Task: estimate the DD-PBE0 on HSE06 geometries result for the fluorine-boron pair (F<sub>O</sub>–B<sub>Mg</sub>) in B1 magnesium monoxide (charge -1, spin 1/2, about Cs symmetry, nucleus: F with 4 Mg at 1.88 to 2.18 Å, part of the defect, 2.55 Å from the atom with the most spin).
Answer: isotropic ¹⁹F hyperfine coupling constant 49.6 MHz, ¹⁹F dipolar hyperfine coupling T (A∥ = A<sub>iso</sub> + 2T) 16.4 MHz and ∫(ρ↑ − ρ↓) dV over the atom's Voronoi cell 0.012 electrons

Q: What does PBEsol on HSE06 geometries give for the fluorine-fluorine pair (F<sub>O</sub>–F<sub>O</sub>) in corundum (aluminum(III) oxide) (charge -1, spin 1/2, about C1 symmetry, nucleus: F with 2 Al at 1.89 to 1.93 Å and 1 F at 2.06 Å, part of the defect, 1.89 Å from the atom with the most spin) (remark: this charge is never the stable one; in a test radical the isotropic part was over 25% off the all-electron value)?
A: The isotropic ¹⁹F hyperfine coupling constant is 25.4 MHz and the ¹⁹F dipolar hyperfine coupling T (A∥ = A<sub>iso</sub> + 2T) is 49.0 MHz.

Q: What does HSE06 give for the fluorine-barium pair (F<sub>i</sub>–Ba<sub>Hf</sub>) in baddeleyite-type hafnium(IV) oxide (charge 0, spin 1/2, about C1 symmetry, nucleus: F with 3 Hf at 2.17 to 2.66 Å, 2 O at 2.27 to 2.37 Å and 1 Ba at 2.40 Å, part of the defect, 3.02 Å from the atom with the most spin) (remark: a lower, rearranged state exists; in a test radical the isotropic part was over 25% off the all-electron value)?
A: The isotropic ¹⁹F hyperfine coupling constant is -2.44 MHz and the ¹⁹F dipolar hyperfine coupling T (A∥ = A<sub>iso</sub> + 2T) is 2.11 MHz.